Computed values

r2SCAN meta-GGA gives PtP₂O₇ (space group P2₁/c, monoclinic) a bulk over shear modulus of 1.85, a longitudinal sound speed of 5.54 km/s, a transverse sound speed of 3.10 km/s, a mean sound speed of 3.45 km/s, a Debye temperature of 447 K and a minimum lattice thermal conductivity of 1.2 W/(m K).
r2SCAN meta-GGA gives InNi₂Y₄Ge₄ (space group C2/m, monoclinic) (remark: metallic, and in good metals electrons carry most of the heat) a bulk over shear modulus of 1.55, a longitudinal sound speed of 5.14 km/s, a transverse sound speed of 3.03 km/s, a mean sound speed of 3.35 km/s, a Debye temperature of 369 K and a minimum lattice thermal conductivity of 0.85 W/(m K).
r2SCAN meta-GGA predicts that Cu₂Pd₉Ti (space group P4/mmm, tetragonal) (remark: metallic, and in good metals electrons carry most of the heat) has a bulk over shear modulus of 3.14, a longitudinal sound speed of 4.87 km/s, a transverse sound speed of 2.30 km/s, a mean sound speed of 2.59 km/s, a Debye temperature of 317 K and a minimum lattice thermal conductivity of 0.89 W/(m K).
r2SCAN meta-GGA gives Al₉Ga₂Zn (space group P4/mmm, tetragonal) (remark: metallic, and in good metals electrons carry most of the heat) a bulk over shear modulus of 2.64, a longitudinal sound speed of 5.74 km/s, a transverse sound speed of 2.88 km/s, a mean sound speed of 3.23 km/s, a Debye temperature of 382 K and a minimum lattice thermal conductivity of 1.0 W/(m K).
r2SCAN meta-GGA predicts that PtCs₂C₂ (space group P-3m1, trigonal) has a bulk over shear modulus of 2.41, a longitudinal sound speed of 3.25 km/s, a transverse sound speed of 1.68 km/s, a mean sound speed of 1.88 km/s, a Debye temperature of 182 K and a minimum lattice thermal conductivity of 0.39 W/(m K).
r2SCAN meta-GGA predicts that Sr2CaSbO6 (space group P21/c) has a bulk over shear modulus of 2.11, a longitudinal sound speed of 6.08 km/s, a transverse sound speed of 3.28 km/s, a mean sound speed of 3.66 km/s, a Debye temperature of 449 K and a minimum lattice thermal conductivity of 1.2 W/(m K).
r2SCAN meta-GGA predicts that Au₂PdMg₃Sc₃ (space group P-62m, hexagonal) (remark: metallic, and in good metals electrons carry most of the heat) has a bulk over shear modulus of 4.76, a longitudinal sound speed of 4.08 km/s, a transverse sound speed of 1.65 km/s, a mean sound speed of 1.87 km/s, a Debye temperature of 206 K and a minimum lattice thermal conductivity of 0.56 W/(m K).
r2SCAN meta-GGA predicts that Pd₁₃Ge₂ (space group P-1, triclinic) (remark: metallic, and in good metals electrons carry most of the heat) has a bulk over shear modulus of 5.09, a longitudinal sound speed of 4.31 km/s, a transverse sound speed of 1.70 km/s, a mean sound speed of 1.93 km/s, a Debye temperature of 233 K and a minimum lattice thermal conductivity of 0.71 W/(m K).
r2SCAN meta-GGA predicts that AlRuCoSi (space group Pmmm, orthorhombic) (remark: metallic, and in good metals electrons carry most of the heat) has a bulk over shear modulus of 1.73, a longitudinal sound speed of 7.42 km/s, a transverse sound speed of 4.24 km/s, a mean sound speed of 4.72 km/s, a Debye temperature of 617 K and a minimum lattice thermal conductivity of 1.7 W/(m K).
r2SCAN+rVV10 predicts that SnMnAg₂Te₄ (space group I-42m, tetragonal) has a bulk over shear modulus of 3.61, a longitudinal sound speed of 3.23 km/s, a transverse sound speed of 1.45 km/s, a mean sound speed of 1.64 km/s, a Debye temperature of 153 K and a minimum lattice thermal conductivity of 0.34 W/(m K).
r2SCAN+rVV10 gives KNaPt(CN)₄·3H₂O (space group Cc, monoclinic) a bulk over shear modulus of 2.87, a longitudinal sound speed of 3.76 km/s, a transverse sound speed of 1.83 km/s, a mean sound speed of 2.06 km/s, a Debye temperature of 265 K and a minimum lattice thermal conductivity of 0.77 W/(m K).
r2SCAN meta-GGA predicts that Ga₂Ti₃ (space group P4/mbm, tetragonal) (remark: metallic, and in good metals electrons carry most of the heat) has a bulk over shear modulus of 1.65, a longitudinal sound speed of 6.22 km/s, a transverse sound speed of 3.60 km/s, a mean sound speed of 4.00 km/s, a Debye temperature of 468 K and a minimum lattice thermal conductivity of 1.2 W/(m K).